Calculated properties

Task: estimate the r2SCAN with spin–orbit coupling result for hole-type charge carriers in Zn₄MgS₅ (P3m1, trigonal).
Answer: S at carrier concentration 1e+18 cm⁻³ and T = 900 K 702 μV/K, S at carrier concentration 1e+19 cm⁻³ and T = 900 K 505 μV/K, S at carrier concentration 1e+20 cm⁻³ and T = 900 K 311 μV/K and S at carrier concentration 1e+21 cm⁻³ and T = 900 K 145 μV/K

Q: What does a learned potential give for a-Se-As-Te-Sb (17 at.% As, 14.7 at.% Te and 13 at.% Sb, balance Se) (remark: the network and its density may be an artifact of the potential)?
A: The average CN is 2.392.

Task: estimate the r2SCAN+rVV10 result for TiPu₃K₄S₈ (R3̄m, rhombohedral).
Answer: μ_Pu 4.72 μB and μ_Ti 0.89 μB

Q: What does r2SCAN with spin–orbit coupling give for CrInMnO₄ (Imma, orthorhombic)?
A: The m_orb(Cr) for M ∥ [0 1 −0.34] is -0.025 μB.

Q: What does DFT-r2SCAN give for Mg8Ir (I4/mmm)?
A: The principal EFG component V_zz at the Ir site is 7.46 ×10²¹ V/m², the η_Q(Ir) is 0.00, the Ir NQCC (absolute value) is 147 MHz and the position of the highest-frequency peak in the iridium NQR spectrum is 73.6 MHz.

Task: estimate the DFT-r2SCAN result for Ga₃Zn₄La₂Si (P4̄m2, tetragonal).
Answer: 44 component of the elastic stiffness tensor in Voigt notation 27.2 GPa

Q: What does DFT-r2SCAN give for CrV₃Hf₂ (R3̄m, rhombohedral)?
A: The spin wave stiffness D is 1670 meV Å² and the A_exch is 13 pJ/m.

Q: What does r2SCAN with spin–orbit coupling give for MnAgAu4Al2 (R-3m)?
A: The magnetic anisotropy energy density is 0.79 MJ/m³ and the magnetic anisotropy ΔE is 0.65 meV per magnetic atom.

Q: What does r2SCAN with spin–orbit coupling give for Co2Ir3Pt2 (Cmmm)?
A: The magnetic anisotropy energy density is 2.64 MJ/m³ and the magnetic anisotropy ΔE is 0.80 meV per magnetic atom.

Task: estimate the r2SCAN with spin–orbit coupling result for Ru₂ZnO₆ (P4₂/mnm, tetragonal).
Answer: orbital moment of Ru for c-axis magnetisation -0.012 μB and local orbital moment on Ru for spin quantisation along the a axis -0.009 μB

Task: estimate the r2SCAN+rVV10 with HSE06 band edges result for Fm-3m PbF2(111) on P4/nmm ThOTe(001) (remark: this method missed its lab check).
Answer: conduction band offset E_c(PbF₂) − E_c(ThOTe) 1.68 eV

Q: What does DFT-r2SCAN give for the 193Ir Mössbauer parameters of Zn₃IrMg₂ (R3̄m, rhombohedral)?
A: The Ir quadrupole splitting is -1.13 mm/s, the principal EFG component V_zz at the Ir site is -7.31 ×10²¹ V/m² and the η_Q(Ir) is 0.00.

Task: estimate the r2SCAN+U result for CoSO4·H2O (C2/c) (at 300 K).
Answer: phonon frequency below which 50% of the heat is carried for a grain size of 100 nm 80 cm^-1

Q: What does r2SCAN with HSE06 band edges give for the β-Ga₂O₃(2̄01)/TaN interface (remark: this method failed its lab check)?
A: The φ_Bn is 0.31 eV and the φ_Bp is 3.88 eV.

Task: estimate the r2SCAN with HSE06 band edges result for the point defect Nb_{Ti} in TiHfO₄ (I4₁/a, tetragonal) (at the chemical potential limit most favorable to the defect) (remark: further charges may be stable).
Answer: defect formation energy at the valence band maximum (q = +1) -3.37 eV, defect formation energy at the valence band maximum (q = 0) 0.77 eV and defect formation energy at the valence band maximum (q = -1) 6.60 eV

Task: estimate the DFT-HSE06 result for AlCoY₃S₇ (P6₃, hexagonal).
Answer: calculated E_g^dir 2.51 eV

Q: What does r2SCAN with spin–orbit coupling give for Al₂CoY (Cmmm, orthorhombic)?
A: The magnetic anisotropy energy density is 0.19 MJ/m³ and the magnetic anisotropy ΔE is 0.085 meV per magnetic atom.

Q: What does DFT-r2SCAN give for the 193Ir Mössbauer parameters of Ir₂YCaGe₄ (Immm, orthorhombic)?
A: The Ir quadrupole splitting is -3.21 mm/s, the principal EFG component V_zz at the Ir site is -20.5 ×10²¹ V/m² and the η_Q(Ir) is 0.31.

Task: estimate the r2SCAN with HSE06 band edges result for the point defect Nb_{Hf} in Hf₃O₃N₂ (Cm, monoclinic) (Wyckoff 2a (0.73, 0, 0.88), at the chemical potential limit that most favors the defect) (remark: further charges may be stable).
Answer: defect formation enthalpy with the Fermi energy at midgap 0.41 eV

Task: estimate the DFT-r2SCAN result for YMn2Si2C (P4/mmm).
Answer: Curie–Weiss temperature -103 K

Q: What does DFT-r2SCAN give for Zr2IrPdCu2Al2 (P-4m2)?
A: The principal EFG component V_zz at the Ir site is 3.16 ×10²¹ V/m² and the η_Q(Ir) is 0.00.

Task: estimate the DFT-r2SCAN result for FrPoF₆ (R3̄m, rhombohedral).
Answer: energy above the ground-state hull 0.0 meV/atom, D_calc 5.34 g/cc and DFT+SOC formation energy -2.231 eV/atom

Q: What does DFT-r2SCAN give for RhMgSm₄ (F4̄3m, cubic)?
A: The energy above the ground-state hull is 0.0 meV/atom.

Q: What does r2SCAN with spin–orbit coupling give for V₄CSe₅ (C2/m, monoclinic)?
A: The magnetic anisotropy energy density is 0.14 MJ/m³ and the magnetic anisotropy ΔE is 0.079 meV per magnetic atom.

Q: What does revTPSS give for rhombohedral GeTe?
A: The elastic stiffness constant C33 is 43.7 GPa, the elastic stiffness constant C44 is 39.8 GPa and the elastic stiffness constant C66 is 39.8 GPa.

Q: What does DFT-r2SCAN give for La4SbN2 (Cmcm)?
A: The calculated E_g (with SOC) is 0.00 eV.

Q: What does HSE06 with spin–orbit coupling give for Sc₂Ca₂Si₂O (I4/mmm, tetragonal)?
A: The ratio of a-axis electrical conductivity to relaxation time at room temperature without doping is 15 ×10¹⁸ per Ω m s, the ratio of a-axis electrical conductivity to relaxation time at 600 K without doping is 20 ×10¹⁸ per Ω m s, the ratio of a-axis electrical conductivity to relaxation time at 900 K without doping is 27 ×10¹⁸ per Ω m s, the σ_c/τ (undoped, 300 K) is 14 ×10¹⁸ per Ω m s, the σ_c/τ (undoped, 600 K) is 17 ×10¹⁸ per Ω m s and the σ_c/τ (undoped, 900 K) is 20 ×10¹⁸ per Ω m s.

Q: What does DFT-r2SCAN give for RhPd3Pt2 (P4/mmm)?
A: The site-averaged Pt spin moment (incl. induced contributions) is 0.20 μB.

Q: What does r2SCAN+rVV10 give for PdPt2Bi4 (C2/m)?
A: The principal EFG component V_zz at the Pt site is -2.84 ×10²¹ V/m² and the η_Q(Pt) is 0.41.

Q: What does r2SCAN with spin–orbit coupling give for Ga₂MnSc₃ (Cmmm, orthorhombic)?
A: The magnetic anisotropy energy density is 0.054 MJ/m³, the magnetic anisotropy ΔE is 0.039 meV per magnetic atom, the magnetic anisotropy field H_K is 0.44 T, the magnetic hardness parameter κ is 0.85 and the BH_max limit is 19 kJ/m³.

Task: estimate the r2SCAN with HSE06 band edges result for S on O's site in NiAs-type BaO (P63/mmc) (in the growth that favours it most).
Answer: defect formation enthalpy with the Fermi energy at midgap 1.34 eV

Q: What does DFT-r2SCAN give for the 197Au Mössbauer parameters of Ga₈Zn₂Au (C2/m, monoclinic)?
A: The Au quadrupole splitting is 0.43 mm/s, the principal EFG component V_zz at the Au site is 3.66 ×10²¹ V/m² and the η_Q(Au) is 0.80.